Formula & Space group & Functional & G [GPa] & Young modulus [GPa] \\
\hline
tetragonal SrNbO$_3$ & - & DFT (r2SCAN) & 81 & 213 \\
AlSI & #198 & DFT (r2SCAN) & 6 & 15 \\
SmNiGe$_3$ & #65 & DFT (r2SCAN) & 72 & 176 \\
NaFePO4 & Pnma & r²SCAN+U & 47 & 120 \\